First-principles data

GaAl₃InBAs₆ (Cm, #8) by DFT-LDA (remark: doubtful: it includes the strain energy of another functional's geometry) -> energy of mixing from GaAl4BAs6 and GaIn4BAs6 in the Cm structure 16.03 meV/atom
GaAlIn₃BAs₆ (Cm, #8) by r²SCANh+SOC -> energy of mixing from GaAl4BAs6 and GaIn4BAs6 in the Cm structure -13.97 meV/atom